DFT results

crystal	space group	case	method	remark	result
bare amorphous InGaZnO4	-	N atom (bonded to 3 H, and to Zn of the surface; donating an H bond to O) of intact adsorbed NH3, coverage 0.86 per nm²	PBEsol ΔSCF on r²SCAN+rVV10 geometries	not checked against measurements; one small patch, and a learned potential made the glass	N 1s XPS peak shift in binding energy, referenced to N with 3 bonded H neighbours in NH$_{3}$ vapour 1.00 eV
bare (0001) surface of α-Al$_{2}$O$_{3}$	-	N atom (bonded to C and W, and to Al of the surface) of intact adsorbed W(NtBu)2(NMe2)2, coverage 0.73 × 10¹⁴ cm⁻²	r²SCAN ΔSCF on r²SCAN+rVV10 geometries	not checked against measurements	core-level N 1s binding-energy shift (relative to N bonded to C and W in gaseous W(NtBu)2(NMe2)2) 0.77 eV; initial-state part of the N 1s shift (relative to N bonded to C and W in gaseous W(NtBu)2(NMe2)2) 1.61 eV; final-state (screening) part of the N 1s shift (relative to N bonded to C and W in gaseous W(NtBu)2(NMe2)2) -0.84 eV
wurtzite aluminum nitride	P6$_{3}$mc	$\mathrm{N_{i}}$-$\mathrm{N_{i}}$, charge +2, atom: N with 2 N at 1.28 to 1.37 Å and 1 Al at 1.87 Å, part of the defect	PBEsol ΔSCF on r²SCAN geometries	such values missed their lab check	N 1s XPS chemical shift relative to the defect-free host 5.46 eV
Rh(111) (clean surface)	-	N atom (in C6H18N3Sn; bonded to 2 C and Sn) of reacted Sn(NMe2)4 (split into C6H18N3Sn (on Rh) and C2H6N (on Rh)), coverage 1.01 × 10¹⁴ cm⁻²	RPBE ΔSCF on r²SCAN+rVV10 geometries	not checked against measurements; other products may be lower; the hole is probably overscreened in this small cell; a charge-transfer final state, so the main line may lie higher	ΔBE(N 1s) relative to N bound to 2 C and Sn in TDMASn vapor after adding the pre-adsorption work function φ -0.39 eV
bare RuAl(110)	-	N atom (bonded to 2 Ru and Al of the surface) of reacted NO (split into N (on Al and Ru) and O (on Al and Ru)), coverage 1.00 per nm²	RPBE ΔSCF on r²SCAN+rVV10 geometries	not checked against measurements; other products may be lower	ΔE$_{B}$(N 1s) relative to N bound to 3 H in NH$_{3}$(g), with the adsorbate-free work function φ added to the Fermi-referenced E$_{B}$ -3.97 eV
amorphous HfO$_{2}$ layer between (001)-oriented TiN electrodes with an additional 5.2 oxygen atoms per square nanometre	-	N atom (bonded to 5 Ti at 2.05 to 2.17 Å; 3.5 Å from the defect's centre; in the electrode's outer plane) at Al on Hf's site (3.1 Å into the amorphous HfO2 from the electrode's outer plane) in a stack	r²SCAN ΔSCF	atoms' shifts narrowly missed their lab check; one small model of the interface; the stack has a lower, rebuilt form; includes a wider rearrangement of the stack	N 1s BE shift vs. the same atom without the defect -0.17 eV
bare monoclinic HfO2(-111)	-	N atom (bonded to 2 H and N, and to Hf of the surface) of intact adsorbed N2H4, coverage 0.76 per nm²	r²SCAN ΔSCF on r²SCAN+rVV10 geometries	not checked against measurements	N 1s binding energy shift relative to N bonded to 2 H and N in gas-phase N$_{2}$H$_{4}$ 1.13 eV; initial-state contribution to the N 1s core-level shift relative to N bonded to 2 H and N in gas-phase N$_{2}$H$_{4}$ 3.02 eV; final-state contribution to the N 1s core-level shift relative to N bonded to 2 H and N in gas-phase N$_{2}$H$_{4}$ -1.89 eV
clean (100) surface of silicon with p(2×2) ordering of buckled dimers	-	N atom (in C9H17HfN2; bonded to 2 C and Hf) of the adsorbed product of the step HfCp(NMe2)3 → Hf(C5H5)(NMe2)2* + NMe2*, coverage 0.85 × 10¹⁴ cm⁻²	r²SCAN ΔSCF on r²SCAN+rVV10 geometries	not checked against measurements; the product may have lower forms	nitrogen 1s binding energy relative to that of N bonded to 2 C and one Hf in cyclopentadienyl tris(dimethylamino)hafnium vapour 0.51 eV; initial-state N 1s binding-energy shift vs. N bound to 2 C and Hf in gas-phase CpHf(NMe2)3 2.06 eV; core-hole screening contribution to the N 1s BE shift (referenced to N with 2 C and one Hf as bonded neighbors in HfCp(NMe2)3 vapor) -1.55 eV
h-boron nitride	-	point defect $\mathrm{O_{N}}$, at the measured lattice, charge +1, atom: N with 3 B at 1.41 to 1.47 Å, 2.5 Å from the defect	HSE06 ΔSCF on r²SCAN geometries	such values missed their lab check	N 1s XPS chemical shift relative to the defect-free host 1.40 eV
W(110) (clean surface)	-	N atom (bonded to 3 Si, and to W of the surface) of intact adsorbed trisilylamine, coverage 0.88 × 10¹⁴ cm⁻²	RPBE ΔSCF on r²SCAN+rVV10 geometries	not checked against measurements; partly dissociated, with a bond stretched by over 18%; at best metastable, as a reacted form is lower	ΔE$_{B}$(N 1s) relative to N bound to 3 Si in SiH$_{3}$(NSi$_{2}$H$_{6}$)(g), with the adsorbate-free work function φ added to the Fermi-referenced E$_{B}$ -1.68 eV
buckled-dimer Si$_{0.5}$Ge$_{0.5}$(100)p(2×2) surface without adsorbates	-	N atom (bonded to 2 C, and to Si of the surface) of intact adsorbed pyridine, coverage 0.82 × 10¹⁴ cm⁻²	r²SCAN ΔSCF on r²SCAN+rVV10 geometries	not checked against measurements; one random arrangement of the alloy; less sure, as electrons probably drifted into a level that the hole pulls down	core-level N 1s binding-energy shift (relative to N bonded to 2 C in gaseous pyridine) 0.76 eV; final-state (screening) part of the N 1s shift (relative to N bonded to 2 C in gaseous pyridine) -2.74 eV
beta-Si3N4	P63/m	vacancy of Si next to interstitial H, charge -3, atom: N with 2 Si at 1.62 Å, 1.9 Å from the defect	HSE06 ΔSCF on r²SCAN geometries	such values missed their lab check	N 1s BE shift referenced to the same crystallographic site in the pristine host -4.06 eV; N 1s core-level shift with respect to the site-averaged pristine bulk value -3.96 eV
SiO$_{2}$/Si$_{3}$N$_{4}$	-	N atom (bonded to 3 Si at 1.70 to 1.80 Å; 5.7 Å into the amorphous Si3N4 from the interface) in a stack	PBEsol ΔSCF on HSE06 geometries	atoms' shifts narrowly missed their lab check; one small model of the interface	N 1s XPS peak shift towards higher binding energy from the average position inside the amorphous Si$_{3}$N$_{4}$ -0.30 eV; initial-state (IS) term of the N 1s core-level shift (CLS) with the mean line inside the amorphous Si$_{3}$N$_{4}$ taken as zero -0.34 eV; N 1s final-state shift vs. the mean BE inside the a-Si$_{3}$N$_{4}$ layer 0.04 eV
α-cristobalite SiO$_{2}$(101) surface with 4.9 single silanol groups per nm²	-	N atom (in C8H18MoN2; bonded to C and Mo; accepting an H bond from O; one of 2 alike) of the adsorbed product of the step O-Mo(NtBu)2(NMe2)* + H → O-Mo(NtBu)2* + HNMe2 (earlier: Mo(NtBu)2(NMe2)2 binds at O-H and loses NMe2 as HNMe2), coverage 0.61 × 10¹⁴ cm⁻²	PBEsol ΔSCF on r²SCAN+rVV10 geometries	not checked against measurements; the product may have lower forms	core-level N 1s binding-energy shift (relative to N bonded to C and Mo in gaseous Mo(NtBu)2(NMe2)2) 0.77 eV
slab of GaN with SiO$_{2}$-covered polar faces	-	N atom (bonded to 4 Ga at 1.90 to 2.05 Å; 5.2 Å from the defect's centre; 0.8 Å into the GaN from the interface at the N face (000-1) of GaN) at an N vacancy (charge +1; 5.9 Å into the GaN from the interface at the N face (000-1) of GaN) in a stack	r²SCAN ΔSCF on HSE06 geometries	atoms' shifts narrowly missed their lab check; one small model of the interface	N 1s BE shift (reference: mean line position inside defect-free GaN) 0.20 eV
bare (010) surface of NiSi (space group Pnma, b < a and b < c)	-	N atom (bonded to 3 Si, and to Si of the surface) of intact adsorbed trisilylamine, coverage 0.89 × 10¹⁴ cm⁻²	PBEsol ΔSCF on r²SCAN+rVV10 geometries	not checked against measurements; the thin slab distorts; the surface is metastable, as it has a lower form; partly dissociated, with a bond stretched by over 18%; at best metastable, as a reacted form is lower	ΔE$_{B}$(N 1s) relative to N bound to 3 Si in SiH$_{3}$(NSi$_{2}$H$_{6}$)(g), with the adsorbate-free work function φ added to the Fermi-referenced E$_{B}$ -0.55 eV
hydroxyl-terminated wurtzite ZnO(0001) with bridging OH at a surface density of 5.6 nm⁻²	-	N atom (in C6H6N; bonded to H and C, and to Zn of the surface) of the adsorbed product of the step OH* + aniline → NHPh* + H2O, coverage 0.92 × 10¹⁴ cm⁻²	HSE06 ΔSCF on r²SCAN+rVV10 geometries	not checked against measurements; the slab has an unscreened polarization field; the product may have lower forms	N 1s CLS vs. N bonded to 2 H and C in gaseous benzenamine -4.45 eV
a-Al$_{2}$O$_{3}$ on a-Si$_{3}$N$_{4}$	-	N atom (bonded to 2 Si at 1.70 to 1.71 Å and 1 Al at 1.82 Å; 1.5 Å into the amorphous Si3N4 from the interface) in a stack	r²SCAN ΔSCF on HSE06 geometries	atoms' shifts narrowly missed their lab check; one small model of the interface	N 1s XPS peak shift towards higher binding energy from the average position inside the amorphous Si$_{3}$N$_{4}$ 0.05 eV
4H-SiC	P63mc	N on C's site next to O on C's site, 4H polytype, charge +1, on the C site with 4 Si at 1.89 Å, atom: N with 3 Si at 1.81 to 1.82 Å, part of the defect	r²SCAN ΔSCF	such values missed their lab check	N 1s BE shift referenced to the nitrogen-on-carbon defect with charge +1 -1.28 eV; initial-state contribution to the N 1s core-level shift relative to substitutional N on the C site in charge state +1 -1.36 eV; final-state relaxation contribution to the N 1s BE shift (reference: N on the C sublattice at charge +1) 0.08 eV
Cu(111) (clean surface)	-	N atom (bonded to 3 C; one of 2 alike) of intact adsorbed 1,3-dimethylimidazol-2-ylidene, coverage 1.14 × 10¹⁴ cm⁻²	r²SCAN ΔSCF on r²SCAN+rVV10 geometries	not checked against measurements; the hole is probably overscreened in this small cell	core-level N 1s binding-energy shift (relative to N bonded to 3 C in gaseous IMe, after adding the adsorbate-free surface's work function) 0.05 eV; final-state (screening) part of the N 1s shift (relative to N bonded to 3 C in gaseous IMe, after adding the adsorbate-free surface's work function) -2.31 eV
H/Ru(0001) (1 ML, fcc hollow)	-	N atom (bonded to H, C and N) of intact adsorbed 1,2,4-triazole, coverage 0.99 × 10¹⁴ cm⁻²	r²SCAN ΔSCF on r²SCAN+rVV10 geometries	not checked against measurements	core-level N 1s binding-energy shift (relative to N bonded to H, C and N in gaseous triazole, after adding the adsorbate-free surface's work function) -1.32 eV; initial-state part of the N 1s shift (relative to N bonded to H, C and N in gaseous triazole, after adding the adsorbate-free surface's work function) 1.07 eV; final-state (screening) part of the N 1s shift (relative to N bonded to H, C and N in gaseous triazole, after adding the adsorbate-free surface's work function) -2.39 eV
clean NiAl(110)	-	N atom (bonded to 2 C and Si, and to Al of the surface) of intact adsorbed SiH3(NEt2), coverage 1.08 × 10¹⁴ cm⁻²	PBEsol ΔSCF on r²SCAN+rVV10 geometries	not checked against measurements	core-level N 1s binding-energy shift (relative to N bonded to 2 C and Si in gaseous SiH3(NEt2), after adding the adsorbate-free surface's work function) -0.12 eV
hydroxylated (001) surface of anatase TiO$_{2}$ with 4.7 terminal OH groups per nm²	-	N atom (in C6H19N2Si, which has no bond to the surface; bonded to H, 2 C and Si; donating an H bond to O) of reacted SiMe2(NMe2)2 (turned into C6H19N2Si (with H from the slab, with no bond to the surface)), coverage 0.78 × 10¹⁴ cm⁻²	PBEsol ΔSCF on r²SCAN+rVV10 geometries	not checked against measurements; the real surface's full reconstruction is left out; other products may be lower	N 1s BE shift referenced to N attached to 2 C and one Si in BDMADMS vapor 2.53 eV
2H-tungsten diselenide	-	$\mathrm{N_{Se}}$-$\mathrm{V_{Se}}$, 2H polytype, at the measured lattice, charge -1, atom: N with 3 W at 1.99 to 2.05 Å, part of the defect	PBEsol ΔSCF on r²SCAN geometries	such values missed their lab check; the ground state's spin is unsure	N 1s BE shift referenced to the nitrogen-on-selenium defect with charge -1 0.12 eV
Al$_{2}$O$_{3}$/GaN(0001) interface	-	N atom (bonded to 3 Ga at 1.91 to 2.00 Å and 1 Al at 1.92 Å; 2.4 Å from the defect's centre; 0.7 Å into the GaN from the interface at the N face (000-1) of GaN) at interstitial H (charge -1; 2.2 Å into the GaN from the interface at the N face (000-1) of GaN) in a stack	r²SCAN ΔSCF on HSE06 geometries	atoms' shifts narrowly missed their lab check; one small model of the interface; the glass has partly ordered	N 1s BE shift (reference: mean line position inside defect-free GaN) -0.83 eV
beta-gallium oxide	C2/m	$\mathrm{N_{O}}$-$\mathrm{H_{i}}$, charge 0, on the O site with 3 Ga at 1.84 to 1.94 Å, atom: N with 1 H at 1.03 Å and 3 Ga at 1.88 to 1.96 Å, part of the defect	HSE06 ΔSCF on r²SCAN geometries	such values missed their lab check	N 1s BE shift referenced to the nitrogen-on-oxygen defect with charge -1 1.75 eV
(11$\bar{2}$0) 4H-SiC with a nitrided SiO$_{2}$ dielectric	-	N atom (bonded to 3 Si at 1.69 to 1.85 Å; 1.7 Å from the defect's centre; 0.8 Å into the 4H-SiC from the interface) at a Si dangling bond (backed by two C and one N) (charge +1; 0.9 Å into the 4H-SiC from the interface) in a stack	PBEsol ΔSCF on HSE06 geometries	atoms' shifts narrowly missed their lab check; one small model of the interface	N 1s BE shift vs. the same atom without the defect 0.96 eV; contribution of initial-state effects to the nitrogen 1s XPS shift compared with the same atom without the defect 1.14 eV; N 1s ΔBE, final-state part (with defect minus without, same atom) -0.18 eV
monoclinic ZrO2(010) between TiN(001) electrodes with 5.5 more O per nm²	-	N atom (bonded to 6 Ti at 2.10 to 2.20 Å; 2.9 Å from the defect's centre; 4.3 Å into the electrode from the electrode's outer plane) at O on N's site (4.3 Å into the electrode from the electrode's outer plane) in a stack	LAK ΔSCF on r²SCAN geometries	atoms' shifts narrowly missed their lab check; one small model of the interface	N 1s BE shift vs. the same atom without the defect -0.05 eV
clean m-ZrO$_{2}$($\bar{1}$11)	-	N atom (in C6H18N3Zr; bonded to 2 C and Zr) of reacted Zr(NMe2)4 (split into C6H18N3Zr (on O and Zr) and C2H6N (on Zr)), coverage 0.75 × 10¹⁴ cm⁻²	r²SCAN ΔSCF on r²SCAN+rVV10 geometries	not checked against measurements; other products may be lower	N 1s core-level shift relative to N bonded to 2 C and Zr in gas-phase Zr(NMe2)4 -0.02 eV; ΔE$_{initial}$(N 1s) relative to N bonded to 2 C and Zr in Zr(NMe₂)₄(g) 0.98 eV; final-state (screening) part of the N 1s shift (relative to N bonded to 2 C and Zr in gaseous Zr(NMe2)4) -1.00 eV
slab of GaN with Si$_{3}$N$_{4}$-covered polar faces	-	N atom (bonded to 3 Si at 1.74 to 1.78 Å; 2.9 Å from the defect's centre; 4.2 Å into the amorphous Si3N4 from the interface at the Ga face (0001) of GaN) at an N vacancy (charge 0; spin moment 1 μB; 5.1 Å into the amorphous Si3N4 from the interface at the Ga face (0001) of GaN) in a stack	HSE06 ΔSCF	atoms' shifts narrowly missed their lab check; one small model of the interface; the mean of any spin-split line; includes a wider rearrangement of the stack; atoms move off their sites	N 1s BE shift vs. the same atom without the defect 0.04 eV
slab of Al$_{0.25}$Ga$_{0.75}$N with Si$_{3}$N$_{4}$-covered polar faces	-	N atom (bonded to 3 Si at 1.73 to 1.80 Å; 1.8 Å from the defect's centre; 1.7 Å into the amorphous Si3N4 from the interface at the N face (000-1) of Al0.25Ga0.75N) at a Si dangling bond (backed by three N) (charge +1; 0.6 Å into the amorphous Si3N4 from the interface at the N face (000-1) of Al0.25Ga0.75N) in a stack	PBEsol ΔSCF on HSE06 geometries	atoms' shifts narrowly missed their lab check; one small model of the interface	N 1s BE shift vs. the same atom without the defect 0.57 eV; contribution of initial-state effects to the nitrogen 1s XPS shift compared with the same atom without the defect 0.57 eV; N 1s ΔBE, final-state part (with defect minus without, same atom) 0.00 eV
zinc-blende gallium arsenide	-	$\mathrm{N_{As}}$-$\mathrm{Si_{As}}$, charge -1, atom: N with 4 Ga at 2.05 to 2.10 Å, part of the defect	r²SCAN ΔSCF	such values missed their lab check; one k-point can split like atoms by about 0.3 eV	N 1s BE shift referenced to the nitrogen-on-arsenic defect with charge 0 -0.28 eV; initial-state contribution to the N 1s core-level shift relative to substitutional N on the As site in charge state 0 -0.28 eV; final-state relaxation contribution to the N 1s BE shift (reference: N on the As sublattice at charge 0) 0.00 eV